Simulation summary

r2SCAN+rVV10 gives methoxo(methyl)bis(methylcyclopentadienyl)hafnium adsorbed on α-cristobalite SiO2(101) with 4.9 Q³ silanols per nm² (1.63 nm² periodic slab model) (remark: not checked against measurements) a ΔE_ads for the molecularly adsorbed state (negative = stable) of -1.13 eV.